Calculated properties

With r2SCAN+rVV10, we obtain for CrSe2 (chromium selenide) (#164) an area-normalized exfoliation energy of 29.4 meV/Å², an exfoliation energy E_exf of 105 meV/atom, a Fermi-level DOS of the isolated layer of 0.59 per eV per atom, a monolayer work function of 6.06 eV and a net magnetic moment of the monolayer of 2.3 μB per formula unit.
Calculations on RuSe2 (P21/m) with r2SCAN+rVV10 yield an area-normalized exfoliation energy of 24.0 meV/Å², an exfoliation energy E_exf of 83 meV/atom, an ionisation energy of the monolayer of 5.41 eV and an E_vac − E_CBM (monolayer) of 4.43 eV.
With r2SCAN+rVV10, we obtain for Ga2HfBr6 (gallium hafnium bromide) (#162) an area-normalized exfoliation energy of 9.6 meV/Å², an exfoliation energy E_exf of 50 meV/atom and an E_exf (lower-energy stacking) of 10.8 meV/Å².
Calculations on V2O5 (P21/m) with r2SCAN+rVV10 yield an area-normalized exfoliation energy of 24.3 meV/Å², an exfoliation energy E_exf of 38 meV/atom, an ionisation energy of the monolayer of 9.17 eV and an E_vac − E_CBM (monolayer) of 7.24 eV.
With r2SCAN+rVV10, we obtain for Na(H3PO4)(HSO4) (P21) an area-normalized exfoliation energy of 34.5 meV/Å², an exfoliation energy E_exf of 42 meV/atom, an interlayer binding energy without relaxation of the isolated layer of 47.2 meV/Å², an ionisation energy of the monolayer of 7.42 eV and an E_vac − E_CBM (monolayer) of 1.07 eV.
Calculations on CaZnAsI (R-3m) with r2SCAN+rVV10 yield an area-normalized exfoliation energy of 13.1 meV/Å², an exfoliation energy E_exf of 25 meV/atom, an E_exf (lower-energy stacking) of 13.4 meV/Å² and an ionisation energy of the monolayer of 5.57 eV.
Calculations on Al4P6S18 (#5) with r2SCAN+rVV10 yield an area-normalized exfoliation energy of 16.3 meV/Å², an exfoliation energy E_exf of 52 meV/atom, an ionisation energy of the monolayer of 6.49 eV, an E_vac − E_CBM (monolayer) of 3.82 eV and a layer thickness z_max − z_min from atomic coordinates of 3.26 Å.
Calculations on AgSeO3 (#11) with r2SCAN+rVV10 yield an area-normalized exfoliation energy of 32.9 meV/Å², an exfoliation energy E_exf of 65 meV/atom, a Fermi-level DOS of the isolated layer of 0.40 per eV per atom, a monolayer work function of 6.05 eV and a net magnetic moment of the monolayer of 0.45 μB per formula unit.
With r2SCAN+U+rVV10, we obtain for W2NaO2Br6 (#44) an area-normalized exfoliation energy of 14.2 meV/Å², an exfoliation energy E_exf of 54 meV/atom, an E_exf (lower-energy stacking) of 14.8 meV/Å², a Fermi-level DOS of the isolated layer of 0.10 per eV per atom and a monolayer work function of 5.64 eV.
With r2SCAN+rVV10, we obtain for NbSeS (R3m) an area-normalized exfoliation energy of 22.3 meV/Å², an exfoliation energy E_exf of 74 meV/atom, an E_exf (lower-energy stacking) of 23.1 meV/Å² and a vacuum level difference between the two sides of the monolayer of 0.25 eV.
Calculations on Sb2SeS2 (#166) with r2SCAN+rVV10 yield an area-normalized exfoliation energy of 17.9 meV/Å², an exfoliation energy E_exf of 48 meV/atom and an ionisation energy of the monolayer of 6.00 eV.
Calculations on RhSeF (#12) with r2SCAN+rVV10 yield an area-normalized exfoliation energy of 22.9 meV/Å², an exfoliation energy E_exf of 79 meV/atom, an ionisation energy of the monolayer of 6.02 eV and an E_vac − E_CBM (monolayer) of 4.72 eV.
Calculations on GaCrSe3 (Cmc21) with r2SCAN+rVV10 yield an area-normalized exfoliation energy of 18.9 meV/Å², an exfoliation energy E_exf of 44 meV/atom, an ionisation energy of the monolayer of 5.97 eV and an E_vac − E_CBM (monolayer) of 4.73 eV.
Calculations on RhAt3 (#12) with r2SCAN+rVV10 yield an area-normalized exfoliation energy of 17.3 meV/Å², an exfoliation energy E_exf of 92 meV/atom and an ionisation energy of the monolayer of 5.32 eV.
Calculations on ScSe2 (scandium selenide) (#2) with r2SCAN+rVV10 yield an area-normalized exfoliation energy of 22.4 meV/Å², an exfoliation energy E_exf of 102 meV/atom, an ionisation energy of the monolayer of 6.37 eV and an E_vac − E_CBM (monolayer) of 4.44 eV.
Calculations on CeFeCl6 (cerium iron chloride) (#12) with r2SCAN+U+rVV10 yield an area-normalized exfoliation energy of 13.2 meV/Å², an exfoliation energy E_exf of 62 meV/atom, an ionisation energy of the monolayer of 7.44 eV, an E_vac − E_CBM (monolayer) of 6.64 eV and a layer thickness z_max − z_min from atomic coordinates of 3.55 Å.
With r2SCAN+rVV10, we obtain for ScSe5 (scandium selenide) (#63) an area-normalized exfoliation energy of 17.3 meV/Å², an exfoliation energy E_exf of 62 meV/atom, a Fermi-level DOS of the isolated layer of 0.26 per eV per atom, a monolayer work function of 5.76 eV and a layer thickness z_max − z_min from atomic coordinates of 5.71 Å.
With r2SCAN+rVV10, we obtain for intermetallic SrCaPdAl (#160) an area-normalized exfoliation energy of 43.1 meV/Å², an exfoliation energy E_exf of 175 meV/atom, an E_exf (lower-energy stacking) of 43.6 meV/Å², a Fermi-level DOS of the isolated layer of 0.82 per eV per atom and a vacuum level difference between the two sides of the monolayer of 0.24 eV.
With r2SCAN+rVV10, we obtain for Ge4Sb2Te7 (R-3m) an area-normalized exfoliation energy of 20.3 meV/Å², an exfoliation energy E_exf of 24 meV/atom, an ionisation energy of the monolayer of 4.66 eV and an E_vac − E_CBM (monolayer) of 4.13 eV.
Calculations on Na2ReCl6 (sodium rhenium chloride) (#148) with r2SCAN+rVV10 yield an area-normalized exfoliation energy of 11.1 meV/Å², an exfoliation energy E_exf of 48 meV/atom and an ionisation energy of the monolayer of 7.00 eV.
Calculations on intermetallic TiCuBi (#51) with r2SCAN+rVV10 yield an area-normalized exfoliation energy of 28.1 meV/Å², an exfoliation energy E_exf of 59 meV/atom, an E_exf (lower-energy stacking) of 29.9 meV/Å², a Fermi-level DOS of the isolated layer of 0.49 per eV per atom and a monolayer work function of 4.12 eV.
With r2SCAN+rVV10, we obtain for UOI (#12) an area-normalized exfoliation energy of 13.0 meV/Å², an exfoliation energy E_exf of 35 meV/atom and an ionisation energy of the monolayer of 4.29 eV.
Calculations on CuAlP2Se6 (R3) with r2SCAN+rVV10 yield an area-normalized exfoliation energy of 18.0 meV/Å², an exfoliation energy E_exf of 62 meV/atom, a vacuum level difference between the two sides of the monolayer of 0.51 eV and a layer thickness z_max − z_min from atomic coordinates of 3.37 Å.
With r2SCAN+rVV10, we obtain for C12H16Br2N2Na2O7S2 (#5) an area-normalized exfoliation energy of 11.5 meV/Å², an exfoliation energy E_exf of 9 meV/atom, an ionisation energy of the monolayer of 5.17 eV and an E_vac − E_CBM (monolayer) of 1.60 eV.
Calculations on AsTe2 (#12) with r2SCAN+rVV10 yield an area-normalized exfoliation energy of 19.4 meV/Å², an exfoliation energy E_exf of 114 meV/atom and an interlayer binding energy without relaxation of the isolated layer of 30.9 meV/Å².
Calculations on NbVCSe2 (P3m1) with r2SCAN+rVV10 yield an area-normalized exfoliation energy of 25.8 meV/Å², an exfoliation energy E_exf of 47 meV/atom, a Fermi-level DOS of the isolated layer of 0.20 per eV per atom, a valence–conduction band overlap in the monolayer of 0.54 eV and a vacuum level difference between the two sides of the monolayer of 0.17 eV.
Calculations on BiAsO3 (P21/c) with r2SCAN+rVV10 yield an area-normalized exfoliation energy of 35.7 meV/Å², an exfoliation energy E_exf of 87 meV/atom and an interlayer binding energy without relaxation of the isolated layer of 47.3 meV/Å².
With r2SCAN+rVV10, we obtain for Bi3O2Se3 (#139) an area-normalized exfoliation energy of 34.0 meV/Å², an exfoliation energy E_exf of 34 meV/atom and an ionisation energy of the monolayer of 5.04 eV.
With r2SCAN+rVV10, we obtain for C3H6NNaO4 (P21/c) an area-normalized exfoliation energy of 14.1 meV/Å², an exfoliation energy E_exf of 9 meV/atom, an ionisation energy of the monolayer of 6.17 eV and an E_vac − E_CBM (monolayer) of 2.26 eV.
With r2SCAN+rVV10, we obtain for TaNiSe3 (tantalum nickel selenide) (#40) an area-normalized exfoliation energy of 15.0 meV/Å², an exfoliation energy E_exf of 31 meV/atom, an E_exf (lower-energy stacking) of 26.8 meV/Å², a Fermi-level DOS of the isolated layer of 0.56 per eV per atom and a monolayer work function of 5.41 eV.
With r2SCAN+rVV10, we obtain for RuSe (P4/nmm) an area-normalized exfoliation energy of 25.3 meV/Å², an exfoliation energy E_exf of 99 meV/atom, a Fermi-level DOS of the isolated layer of 0.37 per eV per atom, a monolayer work function of 4.40 eV and a layer thickness z_max − z_min from atomic coordinates of 2.76 Å.
With r2SCAN+rVV10, we obtain for SnO (tin oxide) (#29) an area-normalized exfoliation energy of 23.0 meV/Å², an exfoliation energy E_exf of 78 meV/atom and an ionisation energy of the monolayer of 5.63 eV.